When a neutral N vacancy in Ga2NP (P3m1) (36-atom cell, from the pure elements) is calculated with PET-OMAD-S (machine-learned potential), the defect formation energy is 1.78 eV.

When a (010) slab of Ga8PtZn (film thickness ~12 Å, plane indexed on the ordered lattice, Al replacing the outermost Ga atoms) is calculated with PBE, the N(E) within ~0.2 eV of EF is 0.389 states/eV per atom.

When Pd2Au3Sb2Si3 (P2/m) is calculated with PBEsol, the theoretical band gap is 0.00 eV.

When AuGeLu (P63mc) is calculated with PBE (remark: doubtful: it includes the strain energy of another functional's geometry), the E_f is -0.69 eV/atom.

We ran LDA on wurtzite InSb and found that its E_f is -0.08 eV/atom. Measurements on InSb (F-43m) find a formation enthalpy of -7.44 kcal/mol, or -0.161 eV/atom (298 K).

When an aluminum-on-germanium substitution in Ge2N4Si (I-42d) (substitution level 1/8) is calculated with PBEsol, the substitution energy is -1.25 eV.

When a (0 0 1) slab of BiGa (P4/nmm) (9.4 Å thick film) is calculated with LDA, the E_vac − EF is 4.65 eV.

When Al4As3P (P-43m) is calculated with LDA, the K0 is 78 GPa.

When a (1 0 0) slab of cotunnite-type CaH2 (Pnma) (14.8 Å thick film) is calculated with r²SCAN+D4, the theoretical lowest direct band-gap energy E_dir is 3.907 eV.

We ran PBE on a (0 0 1) slab of InLiO2 (I41/amd) (4.8 Å thick film) and found that its electron affinity (EA) is 4.63 eV.

When a neutral aluminum antisite on the gallium site (site 3 of 5) in AlAs6Ga5 (P1) (24-atom supercell) is calculated with PBEsol, the mean outward relaxation of the nearest neighbours around the defect is -0.005 angstrom and the displacement d_max of the most displaced host atom is 0.006 angstrom.

We ran PBE+D3(BJ) on a neutral germanium-site vacancy in GeN4Si2 (P21/m) (28-atom supercell) and found that its theoretical maximum gap around the Fermi energy is 2.482 eV and its theoretical occupied-unoccupied gap is 0.000 eV.

We ran MACE-MPA-0 (machine-learned potential) on a (0 0 1) slab of BiS2 (C2/m) (4.4 Å thick film) and found that its surface energy is 0.10 J/m^2.

When AgI (F-43m) is calculated with PBE, the modulus of rigidity (Hill average) is 6.38 GPa, the E_Hill is 17.72 GPa, the elastic modulus C11 is 31.10 GPa, the elastic modulus C12 is 24.07 GPa and the elastic modulus C44 is 9.52 GPa. Measurements on AgI (β, P63mc) find a shear modulus of 4.4 GPa and a Young's modulus of 12 GPa.

When ClPZr (P3m1) (at a (0001) biaxial strain of +0.8%) is calculated with PBE+D3(BJ), the a is 3.691 angstrom and the lattice parameter c is 5.903 angstrom.

When a magnesium-on-gallium substitution in monoclinic AlGaO3 (25% Mg doping) is calculated with r²SCAN0, the theoretical occupied-unoccupied gap is 0.000 eV, the net spin magnetisation per cell is 0.998 Bohr magnetons and the largest atomic spin magnetic moment is 0.216 Bohr magnetons.

When PdPt3Si4 (Pm) (+1% biaxial strain in the (010) plane, indexed on the ordered cell) is calculated with PBE, the N(E) within ~0.4 eV of EF is 0.250 states/eV per atom.

When Au2Cu7Zn3 (P321) is calculated with PET-OMAD-S (machine-learned potential), the E_f is -0.06 eV/atom.

We ran Stillinger-Weber (force field) on a (1 1 0) slab of β-GaN (9.6 Å thick film) and found that its surface energy is 2.42 J/m^2.

We ran PBE on Cs4Ag2SbBi (Amm2) and found that its calculated density is 4.981 g/cc, its mean nearest-neighbor separation is 3.348 angstrom, its a is 7.063 angstrom, its b lattice parameter is 11.84 angstrom, its lattice parameter c is 8.595 angstrom and its average nearest-neighbor distance around Cs (CN = 15) is 4.285 angstrom.

We ran PBEsol on a (11-20) slab of ferroelectric LiNbO3 (R3c) (7.8 Å thick film) (remark: doubtful: it includes the strain energy of another functional's geometry) and found that its surface energy is 1.20 J/m^2.

When a (0 0 1) slab of bcc Fe (9.8 Å thick film) is calculated with SevenNet-l3i5 (machine-learned potential), the surface energy is 2.28 J/m^2. In the lab, Fe (bcc, Im-3m) shows a mean surface energy of 2.1 J/m².

We ran PBEsol on NbW3C4 (Pm-3m) and found that its mean atomic volume is 10.4 Å³ per atom.

We ran PBE on zinc-blende AlP (F-43m) and found that its K0 is 83 GPa. As measured, it has a bulk modulus of 95 GPa.